Calculated properties

NaCuF2 (sodium copper fluoride) [P4/mmm] / WC / theoretical energy gap: 0.00 eV